Relaxed structures from a DFT study of the aqueous equilibrium [Ce(H2O)8]³⁺ + C7H4O3²⁻ ⇌ [Ce(C7H4O3)(H2O)6]⁺ + 2 H2O; ligand, in any protonation state: salicylate

They can include metastable forms and fragments. Learned potentials proposed many of the starting structures.

A dissolved species (7 C, 1 Ce, 18 H and 10 O atoms, charge +1, doublet), relaxed in B3LYP-D4 in a continuum of water:
36
pbc="F F F"
Ce 0.139 1.824 1.113
O -0.123 -0.36 -2.627
C -0.125 -1.689 -2.37
C -0.698 -2.556 -3.313
C -0.716 -3.928 -3.076
C -0.167 -4.46 -1.899
C 0.395 -3.601 -0.96
C 0.428 -2.21 -1.172
C 0.996 -1.301 -0.137
O 1.376 -1.751 0.975
O 1.037 -0.044 -0.418
H -1.122 -2.133 -4.226
H -1.164 -4.593 -3.819
H -0.183 -5.537 -1.72
H 0.821 -3.995 -0.036
O 2.29 2.858 0.065
O 2.182 0.554 2.224
O 0.486 3.05 2.966
O -0.481 3.825 -0.438
O -2.242 2.564 1.981
O -0.854 -0.309 2.272
O -1.887 1.042 -0.512
H 0.389 0.053 -1.866
H 3.106 2.49 0.44
H 2.385 3.821 0.145
H 2.116 0.498 3.189
H 2.023 -0.365 1.888
H 1.359 3.1 3.381
H -1.408 4.106 -0.372
H 0.04 4.637 -0.331
H -2.999 2 1.759
H -2.29 2.69 2.942
H -0.199 -1.017 2.114
H -0.923 -0.237 3.237
H -1.554 0.609 -1.318
H -2.431 0.366 -0.079

A dissolved species (7 C, 1 Ce, 16 H and 9 O atoms, charge +1, doublet), relaxed in B3LYP-D4 in a continuum of water:
33
pbc="F F F"
Ce 1.76 -1.611 0.287
O -0.971 0.798 -1.479
C -1.425 1.881 -0.767
C -2.291 2.799 -1.374
C -2.782 3.885 -0.65
C -2.425 4.056 0.693
C -1.576 3.13 1.296
C -1.049 2.04 0.582
C -0.117 1.093 1.287
O -0.353 0.794 2.485
O 0.882 0.649 0.633
H -2.577 2.647 -2.418
H -3.452 4.597 -1.138
H -2.808 4.904 1.264
H -1.293 3.248 2.344
O -0.814 -1.773 -0.282
O 1.146 -1.412 2.795
O 3.914 -1.303 0.537
O 1.646 -0.265 -1.952
O 2.096 -3.37 -1.628
O 1.541 -4.022 1.276
H 0.612 -2.133 3.162
H 4.858 -1.136 0.63
H 2.495 -3.01 -2.437
H -1.016 -0.926 -0.732
H 1.538 -0.79 -2.761
H 1.467 -4.742 0.629
H -1.387 0.781 -2.357
H 0.813 0.243 -1.856
H -1.109 -2.47 -0.887
H 0.571 -0.597 2.828
H 0.825 -4.175 1.913
H 1.281 -3.805 -1.924

A dissolved species (7 C, 1 Ce, 12 H and 7 O atoms, charge +1, doublet), relaxed in B3LYP-D4 in a continuum of water:
27
pbc="F F F"
Ce 2.486 -0.273 -0.594
O -1.996 2.055 0.28
C -2.631 0.883 0.065
C -4.029 0.849 0.184
C -4.719 -0.341 -0.031
C -4.033 -1.52 -0.367
C -2.648 -1.491 -0.482
C -1.925 -0.301 -0.271
C -0.451 -0.291 -0.398
O 0.195 -1.346 -0.676
O 0.185 0.811 -0.221
H -4.556 1.769 0.445
H -5.808 -0.352 0.064
H -4.581 -2.449 -0.535
H -2.096 -2.395 -0.742
O 2.986 0.02 -2.687
O 3.223 2.084 0.045
O 4.546 -1.429 0.419
O 2.059 -0.373 2.015
H 3.2 0.186 -3.612
H 3.244 2.276 0.997
H 5.387 -1.382 -0.063
H 2.801 -0.263 2.63
H -1.024 1.883 0.145
H 4.766 -1.236 1.345
H 4.064 2.419 -0.307
H 1.357 0.206 2.351

A dissolved species (7 C, 1 Ce, 16 H and 9 O atoms, charge +1, doublet), relaxed in B3LYP-D4 in a continuum of water:
33
pbc="F F F"
Ce 1.759 -1.61 0.328
O -0.948 0.799 -1.487
C -1.424 1.873 -0.777
C -2.26 2.807 -1.401
C -2.774 3.883 -0.677
C -2.47 4.028 0.681
C -1.65 3.087 1.301
C -1.101 2.007 0.589
C -0.195 1.047 1.308
O -0.477 0.715 2.488
O 0.833 0.627 0.684
H -2.505 2.675 -2.458
H -3.419 4.608 -1.18
H -2.871 4.868 1.252
H -1.408 3.185 2.361
O -0.779 -1.808 -0.343
O 1.076 -1.455 2.814
O 3.885 -1.206 0.678
O 1.697 -0.218 -1.891
O 2.23 -3.301 -1.629
O 1.486 -4.053 1.212
H 0.562 -2.199 3.162
H 4.811 -0.979 0.82
H 2.734 -2.936 -2.373
H -0.987 -0.953 -0.776
H 0.854 0.275 -1.81
H 1.421 -4.752 0.541
H -1.334 0.795 -2.379
H 1.615 -0.741 -2.703
H -1.033 -2.493 -0.979
H 0.472 -0.661 2.842
H 0.761 -4.226 1.834
H 1.436 -3.69 -2.03

A dissolved species (7 C, 1 Ce, 16 H and 9 O atoms, charge +1, doublet), relaxed in B3LYP-D4 in a continuum of water:
33
pbc="F F F"
Ce 0.794 0.449 -0.984
O 0.218 -0.283 1.113
C -0.866 -0.671 1.754
C -0.849 -0.678 3.174
C -1.947 -1.088 3.919
C -3.119 -1.519 3.275
C -3.155 -1.527 1.885
C -2.062 -1.107 1.099
C -2.216 -1.146 -0.393
O -3.181 -1.764 -0.899
O -1.357 -0.524 -1.124
H 0.068 -0.347 3.669
H -1.894 -1.075 5.011
H -3.987 -1.841 3.854
H -4.058 -1.86 1.37
O 2.687 1.736 -2.347
O 0.798 2.681 0.407
O -0.648 2.332 -2.125
O 3.103 0.404 0.331
O 1.601 -2.015 -1.229
O 0.592 -0.188 -3.534
H 3.268 2.311 -1.825
H 2.366 2.294 -3.073
H 1.356 2.63 1.2
H 1.078 3.49 -0.048
H -0.244 3.212 -2.191
H -0.919 2.11 -3.03
H 3.861 0.051 -0.162
H 3.043 -0.146 1.127
H 2.109 -2.229 -2.028
H 2.133 -2.352 -0.491
H 0.009 -0.946 -3.698
H 1.414 -0.394 -4.007

A dissolved species (7 C, 1 Ce, 14 H and 8 O atoms, charge +1, doublet), relaxed in B3LYP-D4 in a continuum of water:
30
pbc="F F F"
Ce -0.025 1.183 -0.825
O 1.024 -0.552 0.197
C 0.708 -1.62 0.907
C 1.748 -2.315 1.579
C 1.499 -3.45 2.339
C 0.191 -3.948 2.461
C -0.841 -3.285 1.807
C -0.625 -2.127 1.03
C -1.819 -1.498 0.374
O -1.679 -0.366 -0.229
O -2.93 -2.073 0.427
H 2.763 -1.923 1.477
H 2.328 -3.955 2.842
H -0.013 -4.839 3.058
H -1.862 -3.66 1.891
O 1.731 0.764 -2.685
O 0.486 2.285 1.449
O -2.023 2.798 -0.275
O -1.364 1.055 -3.065
O 0.782 3.578 -1.636
H 1.692 3.639 -1.967
H 1.848 1.436 -3.375
H -2.882 2.35 -0.216
H 1.372 2.135 1.816
H -1.261 1.802 -3.676
H 0.686 4.321 -1.02
H 2.628 0.546 -2.384
H 0.323 3.237 1.546
H -2.323 0.954 -2.949
H -2.162 3.528 -0.899

A dissolved species (7 C, 1 Ce, 14 H and 8 O atoms, charge +1, doublet), relaxed in B3LYP-D4 in a continuum of water:
30
pbc="F F F"
Ce 1.068 2 -0.146
O -3.139 -0.91 -0.388
C -2.368 -2.016 -0.471
C -3 -3.262 -0.606
C -2.238 -4.424 -0.695
C -0.836 -4.37 -0.652
C -0.207 -3.137 -0.521
C -0.952 -1.946 -0.428
C -0.263 -0.641 -0.296
O -0.97 0.428 -0.192
O 1 -0.56 -0.288
H -4.091 -3.297 -0.64
H -2.744 -5.388 -0.8
H -0.245 -5.285 -0.721
H 0.882 -3.072 -0.487
O 1.045 1.554 2.472
O 3.537 1.285 0.122
O 2.279 4.247 0.369
O 1.078 2.348 -2.3
O -0.912 3.545 0.484
H 1.066 2.476 -3.255
H 3.687 0.336 0.264
H 1.43 0.705 2.74
H 3.051 4.467 -0.177
H -0.735 4.273 1.101
H -1.702 3.1 0.833
H -2.516 -0.137 -0.296
H 4.061 1.732 0.806
H 2.57 4.379 1.286
H 0.166 1.57 2.882

A dissolved species (7 C, 1 Ce, 16 H and 9 O atoms, charge +1, doublet), relaxed in B3LYP-D4 in a continuum of water:
33
pbc="F F F"
Ce -1.084 1.656 0.049
O -0.088 -3.34 -0.416
C 1.216 -3.082 -0.657
C 2.09 -4.166 -0.837
C 3.441 -3.938 -1.085
C 3.948 -2.631 -1.159
C 3.084 -1.556 -0.982
C 1.714 -1.756 -0.73
C 0.81 -0.594 -0.536
O -0.436 -0.816 -0.306
O 1.241 0.591 -0.58
H 1.689 -5.18 -0.777
H 4.11 -4.792 -1.222
H 5.008 -2.46 -1.354
H 3.458 -0.532 -1.035
O -0.748 2.582 -1.958
O -3.002 3.463 -0.134
O 0.05 3.752 1.075
O -2.67 1.683 2.192
O -3.208 0.347 -0.671
O 0.26 1.014 2.299
H -3.198 -0.603 -0.472
H 1.189 0.84 2.078
H 0.012 3.85 2.039
H -3.358 0.999 2.167
H -3.649 3.367 0.582
H -1.27 3.285 -2.368
H -4.069 0.668 -0.358
H -0.062 0.181 2.677
H -2.21 1.545 3.035
H -0.535 -2.453 -0.318
H -0.21 4.615 0.716
H -3.522 3.459 -0.953

A dissolved species (7 C, 1 Ce, 18 H and 10 O atoms, charge +1, doublet), relaxed in B3LYP-D4 in a continuum of water:
36
pbc="F F F"
Ce 0.811 1.031 0.455
O -0.666 -0.84 0.833
C -1.363 -1.523 -0.058
C -1.398 -2.939 0.028
C -2.128 -3.708 -0.872
C -2.864 -3.093 -1.896
C -2.848 -1.705 -1.995
C -2.103 -0.9 -1.111
C -2.128 0.587 -1.317
O -3.094 1.109 -1.919
O -1.137 1.286 -0.888
H -0.83 -3.412 0.834
H -2.125 -4.797 -0.776
H -3.439 -3.692 -2.606
H -3.415 -1.211 -2.787
O 1.932 2.1 2.605
O 1.512 -0.818 -1.267
O -1.021 1.333 2.385
O 1.644 -0.936 2.118
O 1.625 2.141 -1.797
O 0.353 3.622 0.609
O 3.457 1.008 0.258
H 2.719 2.637 2.421
H 2.25 1.378 3.17
H 1.733 -0.4 -2.115
H 0.811 -1.457 -1.477
H -0.681 1.313 3.293
H -1.324 0.422 2.197
H 2.375 -1.461 1.757
H 0.823 -1.388 1.82
H 0.879 2.493 -2.307
H 2.235 2.888 -1.694
H 0.078 3.906 1.495
H -0.374 3.888 0.024
H 3.785 0.456 -0.469
H 3.916 0.681 1.048

A dissolved species (7 C, 1 Ce, 16 H and 9 O atoms, charge +1, doublet), relaxed in B3LYP-D4 in a continuum of water:
33
pbc="F F F"
Ce 0.121 -2.36 0.008
O -2.486 3.249 1.096
C -1.416 3.474 0.303
C -1.115 4.798 -0.057
C -0.019 5.068 -0.872
C 0.796 4.027 -1.345
C 0.5 2.715 -0.989
C -0.601 2.413 -0.166
C -0.902 1 0.202
O -0.15 0.08 -0.236
O -1.911 0.775 0.949
H -1.755 5.602 0.315
H 0.203 6.102 -1.145
H 1.654 4.244 -1.985
H 1.12 1.892 -1.347
O -1.005 -3.201 -1.673
O 2.017 -4.145 -0.253
O 1.731 -1.401 1.868
O -2.033 -1.852 1.319
O 1.942 -1.39 -1.609
O -0.221 -4.247 1.773
H 2.039 -0.494 1.714
H 0.571 -4.722 2.073
H -2.843 -2.227 0.942
H 1.969 -1.772 -2.501
H -1.454 -3.596 -2.428
H 2.593 -4.018 -1.024
H 1.724 -5.069 -0.305
H -0.682 -3.979 2.583
H -2.11 -0.86 1.218
H 1.717 -0.453 -1.739
H 2.531 -1.908 2.08
H -2.524 2.259 1.23

A dissolved species (7 C, 1 Ce, 14 H and 8 O atoms, charge +1, doublet), relaxed in B3LYP-D4 in a continuum of water:
30
pbc="F F F"
Ce -1.973 0.703 -0.668
O 2.962 1.384 0.503
C 3.182 0.064 0.327
C 4.487 -0.426 0.499
C 4.752 -1.781 0.325
C 3.727 -2.676 -0.023
C 2.434 -2.195 -0.194
C 2.137 -0.829 -0.025
C 0.753 -0.337 -0.217
O -0.188 -1.123 -0.532
O 0.512 0.917 -0.064
H 5.279 0.276 0.769
H 5.773 -2.148 0.462
H 3.944 -3.738 -0.159
H 1.624 -2.873 -0.466
O -2.268 0.252 1.919
O -4.453 1.408 -0.357
O -2.057 1.062 -2.82
O -3.3 -1.531 -0.684
O -1.702 3.165 0.056
H -4.225 -1.481 -0.393
H -2.341 1.023 2.503
H -2.157 1.212 -3.767
H -0.975 3.349 0.673
H -4.723 1.691 0.531
H 1.992 1.536 0.333
H -2.479 3.606 0.434
H -4.803 2.084 -0.959
H -2.912 -2.265 -0.182
H -3.002 -0.329 2.175

A dissolved species (7 C, 1 Ce, 12 H and 7 O atoms, charge +1, doublet), relaxed in B3LYP-D4 in a continuum of water:
27
pbc="F F F"
Ce -0.202 -0.952 2.335
O -0.761 -0.673 -2.751
C -0.409 0.63 -2.703
C -0.342 1.347 -3.908
C 0.015 2.693 -3.899
C 0.312 3.351 -2.694
C 0.248 2.643 -1.5
C -0.111 1.282 -1.479
C -0.175 0.546 -0.197
O 0.105 1.107 0.906
O -0.521 -0.692 -0.204
H -0.575 0.83 -4.841
H 0.062 3.239 -4.845
H 0.59 4.407 -2.696
H 0.475 3.136 -0.553
O -1.526 -3.08 1.849
O 1.708 -2.507 1.454
O -1.794 -0.335 3.681
O 1.689 -0.591 4.023
H -1.042 -3.826 1.459
H 2.516 -1.089 3.92
H -2.508 -0.241 4.322
H 1.566 -2.907 0.581
H -0.759 -1.004 -1.811
H 1.484 -0.617 4.972
H 2.022 -3.232 2.018
H -2.064 -3.463 2.561

A dissolved species (7 C, 1 Ce, 18 H and 10 O atoms, charge +1, doublet), relaxed in B3LYP-D4 in a continuum of water:
36
pbc="F F F"
Ce -0.787 1.221 -0.545
O -0.577 -0.889 0.318
C 0.41 -1.607 0.837
C 0.755 -1.465 2.204
C 1.788 -2.208 2.777
C 2.499 -3.138 2.01
C 2.15 -3.317 0.669
C 1.135 -2.56 0.066
C 0.812 -2.808 -1.389
O 0.857 -1.812 -2.194
O 0.541 -3.975 -1.751
H 0.169 -0.77 2.812
H 2.031 -2.065 3.833
H 3.308 -3.724 2.453
H 2.684 -4.054 0.063
O 0.997 1.671 1.325
O 0.415 3.486 -1.089
O -1.218 -0.142 -2.677
O -2.317 2.755 -2.074
O -1.928 2.607 1.337
O -3.295 0.433 -0.353
O 1.533 0.594 -1.43
H -2.896 2.548 1.375
H 1.209 0.862 1.822
H -0.119 4.286 -0.958
H -2.278 3.711 -1.911
H 1.398 -0.37 -1.685
H -3.506 -0.202 -1.057
H -0.531 -0.855 -2.642
H -1.625 2.424 2.241
H 1.228 3.638 -0.583
H -3.258 2.527 -2.019
H 2.204 0.598 -0.731
H -1.087 0.313 -3.523
H 0.769 2.332 1.997
H -3.472 -0.046 0.473

A dissolved species (7 C, 1 Ce, 16 H and 9 O atoms, charge +1, doublet), relaxed in B3LYP-D4 in a continuum of water:
33
pbc="F F F"
Ce 0.681 1.002 -0.843
O -0.986 0.188 0.574
C -1.258 -0.976 1.127
C -1.991 -0.999 2.344
C -2.332 -2.189 2.973
C -1.961 -3.421 2.409
C -1.25 -3.423 1.214
C -0.876 -2.232 0.558
C -0.095 -2.351 -0.717
O -0.081 -3.439 -1.337
O 0.567 -1.327 -1.137
H -2.284 -0.037 2.775
H -2.894 -2.162 3.911
H -2.225 -4.361 2.898
H -0.955 -4.372 0.761
O 2.046 3.273 -0.866
O -0.684 2.893 0.431
O 1.889 0.61 1.421
O 1.307 1.281 -3.382
O -1.482 1.084 -2.304
O 3.24 0.428 -1.245
H 1.293 0.566 2.186
H 3.4 0.135 -2.156
H -1.627 1.864 -2.863
H 3.009 3.171 -0.932
H -1.244 3.48 -0.102
H 0.581 1.162 -4.015
H 2.598 1.22 1.68
H 1.717 2.127 -3.623
H -1.292 2.245 0.834
H -2.293 0.991 -1.779
H 3.575 -0.291 -0.687
H 1.904 3.861 -0.108

A dissolved species (7 C, 1 Ce, 14 H and 8 O atoms, charge +1, doublet), relaxed in B3LYP-D4 in a continuum of water:
30
pbc="F F F"
Ce -0.169 1.243 -0.802
O 0.89 -0.633 -0.046
C 0.576 -1.654 0.732
C 1.621 -2.346 1.399
C 1.368 -3.437 2.221
C 0.053 -3.894 2.408
C -0.984 -3.236 1.756
C -0.763 -2.119 0.926
C -1.958 -1.481 0.281
O -1.838 -0.297 -0.218
O -3.049 -2.094 0.254
H 2.643 -1.99 1.244
H 2.201 -3.94 2.72
H -0.153 -4.75 3.054
H -2.011 -3.58 1.89
O 2.032 1.324 -2.214
O 0.984 2.275 1.269
O -1.986 2.837 0.172
O -0.912 0.544 -3.172
O 0.133 3.662 -1.883
H -0.671 4.198 -1.972
H 2.552 2.144 -2.195
H -2.492 2.49 0.924
H 1.885 1.972 1.466
H -0.612 1.077 -3.925
H 0.554 3.693 -2.757
H 2.664 0.617 -2.005
H 1.014 3.242 1.343
H -1.863 0.408 -3.313
H -1.708 3.726 0.442

A dissolved species (7 C, 1 Ce, 16 H and 9 O atoms, charge +1, doublet), relaxed in B3LYP-D4 in a continuum of water:
33
pbc="F F F"
Ce -1.215 -1.075 1.779
O 1.797 1.624 0.245
C 1.834 1.601 -1.105
C 2.977 2.104 -1.749
C 3.055 2.101 -3.138
C 1.999 1.597 -3.914
C 0.867 1.096 -3.279
C 0.758 1.087 -1.876
C -0.461 0.53 -1.22
O -0.51 0.595 0.067
O -1.377 0.015 -1.904
H 3.793 2.494 -1.137
H 3.95 2.497 -3.625
H 2.064 1.597 -5.004
H 0.037 0.698 -3.865
O -3.068 0.689 2.183
O -2.113 -2.817 2.764
O -2.933 -1.29 -0.14
O -0.697 0.195 3.985
O -0.192 -2.658 -0.05
O 1.376 -1.199 2.205
H 1.857 -0.585 1.625
H -2.579 -3.62 3.022
H -3.895 0.521 1.702
H -1.44 0.356 4.588
H -2.46 -0.83 -0.889
H 0.777 -2.619 -0.085
H 0.008 -0.177 4.539
H 0.902 1.255 0.496
H -3.335 0.879 3.096
H -0.484 -2.401 -0.94
H 1.799 -2.062 2.063
H -3.092 -2.198 -0.441

A dissolved species (7 C, 1 Ce, 14 H and 8 O atoms, charge +1, doublet), relaxed in B3LYP-D4 in a continuum of water:
30
pbc="F F F"
Ce -0.171 1.175 -1.142
O 0.99 -0.616 -0.342
C 0.767 -1.497 0.616
C 1.88 -2.055 1.298
C 1.722 -2.986 2.316
C 0.438 -3.409 2.697
C -0.665 -2.884 2.034
C -0.542 -1.932 1
C -1.801 -1.447 0.341
O -1.745 -0.416 -0.432
O -2.88 -2.045 0.554
H 2.876 -1.724 0.994
H 2.605 -3.389 2.821
H 0.306 -4.138 3.5
H -1.669 -3.206 2.315
O 1.504 0.836 -3.094
O -0.315 1.662 1.42
O -1.921 3.096 -0.812
O -1.599 1.069 -3.316
O 1.522 3.123 -0.751
H 2.437 2.858 -0.567
H 1.515 1.483 -3.817
H -2.281 3.184 0.084
H -0.411 0.846 1.937
H -1.517 1.797 -3.952
H 1.3 3.767 -0.06
H 2.435 0.711 -2.848
H 0.468 2.102 1.789
H -2.554 0.952 -3.185
H -2.694 3.083 -1.399

A dissolved species (7 C, 1 Ce, 14 H and 8 O atoms, charge +1, doublet), relaxed in B3LYP-D4 in a continuum of water:
30
pbc="F F F"
Ce -0.034 1.184 -0.816
O 1.015 -0.543 0.221
C 0.701 -1.621 0.917
C 1.745 -2.328 1.57
C 1.499 -3.472 2.316
C 0.191 -3.967 2.445
C -0.845 -3.291 1.811
C -0.633 -2.124 1.047
C -1.832 -1.484 0.41
O -1.686 -0.37 -0.224
O -2.952 -2.035 0.506
H 2.761 -1.938 1.464
H 2.332 -3.988 2.804
H -0.011 -4.866 3.031
H -1.867 -3.662 1.901
O 1.73 0.759 -2.667
O 0.478 2.308 1.449
O -2.036 2.788 -0.269
O -1.333 1.013 -3.074
O 0.758 3.581 -1.632
H 1.665 3.63 -1.972
H 1.814 1.4 -3.391
H -2.917 2.407 -0.417
H 1.36 2.157 1.825
H -1.196 1.729 -3.715
H 0.688 4.311 -0.996
H 2.638 0.589 -2.367
H 0.314 3.26 1.545
H -2.297 0.929 -2.99
H -2.048 3.64 -0.733

A dissolved species with 12 outer waters (7 C, 1 Ce, 42 H and 22 O atoms, charge +1, doublet), relaxed in B3LYP-D4 in a continuum of water:
72
pbc="F F F"
Ce -0.427 0.175 -0.017
O -1.876 -1.596 -0.158
C -2.988 -1.913 -0.786
C -3.408 -3.271 -0.773
C -4.574 -3.685 -1.403
C -5.384 -2.755 -2.076
C -4.996 -1.42 -2.096
C -3.814 -0.966 -1.474
C -3.494 0.497 -1.569
O -4.344 1.287 -2.043
O -2.342 0.913 -1.172
H -2.775 -3.988 -0.245
H -4.86 -4.74 -1.371
H -6.303 -3.072 -2.574
H -5.614 -0.685 -2.614
O 1.788 1.073 1.115
O 0.586 -0.981 -2.139
O -1.048 -0.129 2.51
O 1.145 -1.807 0.916
O 0.648 1.966 -1.719
O -0.991 2.512 1.125
O 3.049 0.011 -1.265
H 2.13 1.973 0.898
H 1.61 1.103 2.076
H 1.525 -0.705 -2.011
H 0.255 -0.454 -2.908
H -0.43 0.406 3.051
H -0.9 -1.071 2.779
H 1.898 -1.358 1.331
H 1.549 -2.525 0.349
H 0.639 2.878 -1.325
H 1.584 1.718 -1.793
H -0.647 2.544 2.031
H -1.97 2.68 1.206
H 3.624 -0.789 -1.284
H 2.746 0.103 -0.341
O -0.493 -2.764 2.885
H 0.007 -3.003 3.68
H 0.189 -2.579 2.194
O 2.233 -3.756 -0.551
H 1.588 -3.84 -1.293
H 3.032 -3.341 -0.939
O 4.5 -2.341 -1.458
H 4.818 -2.517 -2.359
H 5.278 -2.462 -0.891
O 4.531 2.369 -1.237
H 5.459 2.157 -1.059
H 4.074 1.496 -1.302
O -0.42 0.802 -3.97
H 0.104 0.983 -4.764
H -0.099 1.442 -3.295
O 3.424 3.123 3.422
H 2.677 2.514 3.591
H 4.214 2.621 3.675
O 0.235 -3.672 -2.446
H 0.319 -2.688 -2.428
H 0.447 -3.93 -3.355
O -3.658 2.796 1.313
H -3.822 1.889 1.677
H -3.951 3.408 2.005
O 0.547 4.292 -0.341
H 1.424 4.149 0.081
H -0.077 3.803 0.242
O 2.981 3.532 0.71
H 3.668 3.175 0.098
H 3.316 3.46 1.632
O -3.778 0.232 2.204
H -4.235 0.077 3.045
H -2.821 0.102 2.4
O 0.986 1.423 3.827
H 0.489 2.194 4.146
H 1.223 0.928 4.628

A dissolved species with 12 outer waters (7 C, 1 Ce, 42 H and 22 O atoms, charge +1, doublet), relaxed in B3LYP-D4 in a continuum of water:
72
pbc="F F F"
Ce -0.303 0.016 0.331
O -1.895 -1.739 1.017
C -2.675 -2.477 0.242
C -2.758 -3.874 0.462
C -3.583 -4.683 -0.314
C -4.368 -4.127 -1.337
C -4.304 -2.755 -1.564
C -3.46 -1.919 -0.811
C -3.413 -0.46 -1.135
O -4.427 0.091 -1.645
O -2.338 0.191 -0.907
H -2.156 -4.301 1.268
H -3.619 -5.759 -0.12
H -5.016 -4.759 -1.947
H -4.906 -2.306 -2.357
O 0.857 1.009 2.451
O 0.221 -2.092 -1.136
O -2.304 0.507 2.285
O 0.471 -1.981 2.092
O 0.27 1.103 -1.997
O -0.758 2.665 0.385
O 2.241 -0.118 -0.018
H 1.151 1.941 2.338
H 1.652 0.507 2.692
H 0.44 -1.835 -2.074
H -0.529 -2.705 -1.198
H -2.039 0.483 3.216
H -2.467 -0.431 2.019
H 1.047 -2.59 1.573
H -0.453 -2.278 1.925
H -0.412 1.777 -2.217
H 1.136 1.562 -2.116
H -1.629 2.831 0.828
H -0.92 2.962 -0.541
H 2.63 -0.353 -0.892
H 2.783 -0.599 0.664
O 3.842 -1.288 1.792
H 4.439 -0.506 1.874
H 3.374 -1.358 2.656
O 2.174 -3.396 0.418
H 1.643 -2.943 -0.273
H 2.915 -2.796 0.613
O 0.854 -1.104 -3.549
H 1.818 -1.012 -3.39
H 0.506 -0.255 -3.19
O -3.322 2.901 1.323
H -3.7 2.814 0.419
H -3.205 1.986 1.657
O 3.395 2.353 0.277
H 2.78 2.923 0.791
H 2.927 1.483 0.224
O 2.748 2.267 -2.375
H 2.882 3.041 -2.941
H 3.06 2.514 -1.47
O 5.338 1.054 1.788
H 5.441 1.465 2.66
H 4.696 1.628 1.307
O -1.558 3.156 -2.213
H -2.526 3.071 -2.012
H -1.447 3.98 -2.709
O 3.352 -0.399 -2.543
H 3.314 0.581 -2.643
H 4.281 -0.647 -2.655
O -4.109 2.725 -1.373
H -4.273 1.75 -1.539
H -4.884 3.194 -1.717
O 1.385 3.603 1.697
H 1.263 4.413 2.214
H 0.549 3.458 1.182
O 2.286 -1.613 4.088
H 1.485 -1.725 3.525
H 2.114 -0.825 4.626

A dissolved species with 12 outer waters (7 C, 1 Ce, 40 H and 21 O atoms, charge +1, doublet), relaxed in B3LYP-D4 in a continuum of water:
69
pbc="F F F"
Ce -0.643 0.194 -0.249
O -0.971 -0.915 1.868
C -2.096 -1.056 2.575
C -2.043 -0.921 3.983
C -3.174 -1.093 4.775
C -4.405 -1.418 4.189
C -4.473 -1.566 2.807
C -3.349 -1.382 1.978
C -3.535 -1.546 0.496
O -4.497 -2.223 0.069
O -2.71 -0.958 -0.294
H -1.083 -0.678 4.443
H -3.094 -0.976 5.859
H -5.297 -1.554 4.804
H -5.423 -1.822 2.334
O 0.91 1.67 -1.829
O -0.787 2.206 1.262
O -2.348 1.973 -1.203
O 1.862 0.321 0.677
O 0.579 -1.992 -0.988
O -1.186 -0.229 -2.838
H 1.512 2.193 -1.248
H 0.425 2.345 -2.353
H -0.304 2.207 2.126
H -0.522 3.037 0.794
H -2.012 2.882 -1.155
H -2.445 1.787 -2.151
H 2.47 -0.235 0.167
H 1.863 -0.033 1.602
H 1.41 -1.654 -1.402
H 0.779 -2.537 -0.195
H -1.326 -1.196 -2.947
H -0.406 -0.029 -3.38
O -0.376 3.871 -2.905
H -1.282 3.822 -3.249
H 0.103 4.432 -3.535
O 4.952 -0.009 -1.681
H 5.107 -0.53 -0.879
H 4.041 -0.26 -1.979
O 4.937 2.686 -1.184
H 4.989 1.709 -1.342
H 5.72 2.9 -0.655
O 0.515 2.143 3.668
H 1.279 2.739 3.674
H 0.898 1.235 3.632
O -1.263 -3.02 -2.652
H -0.919 -3.595 -3.352
H -0.481 -2.771 -2.098
O 2.403 -0.59 -2.432
H 2.119 -0.952 -3.304
H 1.885 0.24 -2.321
O 0.172 -3.314 1.329
H 0.686 -3.645 2.08
H -0.246 -2.466 1.627
O 2.514 2.929 0.056
H 3.418 2.903 -0.345
H 2.387 2.049 0.475
O 1.288 -0.431 3.166
H 1.586 -1.171 3.714
H 0.403 -0.693 2.775
O 0.153 4.405 -0.116
H 1.058 4.024 -0.069
H -0.097 4.304 -1.057
O -1.79 -4.628 -0.24
H -1.727 -4.134 -1.079
H -1.11 -4.216 0.334
O 1.35 -1.698 -4.729
H 0.468 -1.997 -4.452
H 1.179 -1.072 -5.45

A dissolved species with 12 outer waters (7 C, 1 Ce, 40 H and 21 O atoms, charge +1, doublet), relaxed in B3LYP-D4 in a continuum of water:
69
pbc="F F F"
Ce 0.024 0.349 0.35
O -1.021 -0.079 2.43
C -1.801 -1.083 2.805
C -1.636 -1.636 4.101
C -2.426 -2.687 4.551
C -3.426 -3.229 3.727
C -3.612 -2.691 2.459
C -2.819 -1.634 1.968
C -3.09 -1.135 0.584
O -4.19 -1.422 0.035
O -2.202 -0.445 -0.022
H -0.859 -1.214 4.742
H -2.263 -3.092 5.554
H -4.047 -4.058 4.075
H -4.384 -3.099 1.804
O 1.937 1.5 -1.173
O 0.66 2.528 1.713
O -1.257 2.367 -0.614
O 2.419 -0.1 1.454
O 0.388 -2.168 0.605
O -0.064 -0.561 -2.141
H 2.554 1.971 -0.572
H 1.657 2.152 -1.865
H 0.588 2.292 2.666
H 1.611 2.698 1.56
H -0.741 3.209 -0.611
H -1.427 2.182 -1.564
H 2.795 -0.883 0.991
H 2.392 -0.323 2.419
H -0.244 -2.822 0.213
H 1.289 -2.421 0.31
H -0.642 -1.331 -2.374
H 0.846 -0.782 -2.436
O 1.035 3.227 -3.065
H 0.233 2.734 -3.353
H 1.565 3.428 -3.872
O 3.364 2.381 1.002
H 4.267 2.644 1.235
H 3.259 1.432 1.262
O 2.686 -0.773 -2.403
H 2.59 0.128 -1.997
H 3.257 -0.669 -3.178
O -1.811 -2.535 -2.79
H -2.689 -2.061 -2.81
H -1.716 -2.97 -3.65
O -1.19 1.627 -3.287
H -1.848 1.42 -3.966
H -0.8 0.764 -2.997
O 3.051 -2.248 -0.154
H 3.797 -2.866 -0.13
H 3.065 -1.814 -1.043
O -1.421 -3.895 -0.455
H -1.072 -4.78 -0.636
H -1.596 -3.497 -1.343
O 0.268 4.662 -0.867
H 0.644 4.278 -1.695
H 0.99 4.619 -0.222
O 2.259 -0.531 4.137
H 1.597 0.179 4.324
H 3.068 -0.255 4.595
O -4.136 -1.199 -2.621
H -4.183 -1.205 -1.621
H -3.983 -0.272 -2.86
O 0.291 1.355 4.175
H -0.253 1.661 4.915
H -0.3 0.774 3.602
O 2.541 3.802 -5.303
H 3.403 3.356 -5.298
H 2.757 4.745 -5.377
